Calculated properties

According to WC, MoGa (space group Pm-3m) has a calculated band gap of 0.0 eV.
According to PBE0, Cs2AgSbF6 (space group Fm-3m) (on the lattice of Cs2KSbF6) has a calculated band gap of 4.3 eV.